{"compound": "orthorhombic ScPt2Si(112) slab", "space_group": "Cmcm", "method": "r2SCAN+rVV10", "work function [eV]": 4.65}
{"compound": "tetragonal Fe3Ir4(105) slab", "space_group": "I4/mmm", "method": "DFT-r2SCAN", "work function [eV]": 4.77}
{"compound": "MoBe", "space_group": "Cmcm", "system": "(041) surface", "method": "DFT-r2SCAN", "work function [eV]": 4.50}
{"compound": "cubic Mg2IrAl(100) slab", "space_group": "F-43m", "method": "DFT-r2SCAN", "work function [eV]": 3.42}
{"compound": "alpha-ThSi2(107) slab", "method": "DFT-r2SCAN", "work function [eV]": 3.72}
{"compound": "rhombohedral Zr3O2(0001) slab", "space_group": "R-3c", "method": "DFT-r2SCAN", "work function [eV]": 4.10}
{"compound": "tetragonal Zr2PdSb3(111) slab", "space_group": "P-4m2", "method": "DFT (LDA)", "work function [eV]": 4.51}
{"compound": "orthorhombic W2Si(133) slab", "space_group": "Fddd", "method": "DFT-PBEsol", "work function [eV]": 4.49}
{"compound": "tetragonal La5Si4(102) slab", "space_group": "P41212", "method": "DFT-r2SCAN", "work function [eV]": 3.02}
{"compound": "triclinic Ti4Nb3Mo2(-211) slab", "space_group": "P-1", "method": "DFT-r2SCAN", "work function [eV]": 4.47}
{"compound": "tetragonal CaZrSb(001) slab", "space_group": "I4/mmm", "method": "DFT-r2SCAN", "work function [eV]": 2.24}
{"compound": "La2Pd3Au4", "space_group": "Fmmm", "system": "(101) surface", "method": "DFT-r2SCAN", "work function [eV]": 3.61}
{"compound": "Zr5Sn3O", "space_group": "P63/mcm", "system": "(0001) surface", "method": "DFT-r2SCAN", "work function [eV]": 3.32}
{"compound": "alpha-Ta5Si3", "space_group": "I4/mcm", "system": "(101) surface", "method": "DFT-r2SCAN", "work function [eV]": 4.15}
{"compound": "orthorhombic YCuSi2(131) slab", "space_group": "Cmcm", "method": "DFT-r2SCAN", "work function [eV]": 3.95}
{"compound": "orthorhombic MoGe2(101) slab", "method": "RPBE", "work function [eV]": 4.32}
{"compound": "tetragonal Y2BC2(103) slab", "space_group": "I4/mmm", "method": "r2SCAN+rVV10", "work function [eV]": 3.61}
{"compound": "fcc Fe(311) slab", "method": "DFT-r2SCAN", "work function [eV]": 4.25, "measured": "Fe (γ, Fm-3m): work function = 4.68 eV (photoelectric)"}
{"compound": "orthorhombic ZrCuGe(112) slab", "space_group": "Pnma", "method": "DFT-PBEsol", "work function [eV]": 4.28}
{"compound": "hexagonal Sc3SnN2(10-12) slab", "space_group": "P63/mmc", "method": "r2SCAN+rVV10", "work function [eV]": 3.25}
{"compound": "orthorhombic NbV3C2(013) slab", "space_group": "Imma", "method": "r2SCAN+rVV10", "work function [eV]": 4.37}
{"compound": "monoclinic Ca2GaSnN(011) slab", "space_group": "P21/m", "method": "DFT-r2SCAN", "work function [eV]": 2.88}
{"compound": "tetragonal Hf4NiGa(112) slab", "space_group": "P4/mcc", "method": "DFT-r2SCAN", "work function [eV]": 3.79}
{"compound": "tetragonal NdCo9Ga4(100) slab", "space_group": "I4/mcm", "method": "DFT-r2SCAN", "work function [eV]": 4.51}
{"compound": "La2TeI2", "space_group": "P-3m1", "system": "(0001) surface", "method": "r2SCAN+rVV10", "work function [eV]": 3.80}
{"compound": "tetragonal Mg5Ag3(210) slab", "space_group": "I4/mcm", "method": "DFT-r2SCAN", "work function [eV]": 3.94}
{"compound": "orthorhombic AuIn(101) slab", "space_group": "Pnma", "method": "RPBE", "work function [eV]": 3.92}
{"compound": "tetragonal ordered Ta0.4Nb0.6(110) slab", "space_group": "I4/mmm", "method": "DFT-r2SCAN", "work function [eV]": 4.66}
{"compound": "cubic Laves phase ScFe2(311) slab", "method": "DFT-r2SCAN", "work function [eV]": 3.68}
{"compound": "monoclinic Ba3CuGa2(130) slab", "space_group": "C2/c", "method": "DFT-PBEsol", "work function [eV]": 2.18}
{"compound": "CaLaCo4Ge4", "space_group": "P4/mmm", "system": "(103) surface", "method": "DFT-r2SCAN", "work function [eV]": 3.91}
{"compound": "tetragonal NaPd2Ag(114) slab", "space_group": "I4/mmm", "method": "DFT-r2SCAN", "work function [eV]": 3.68}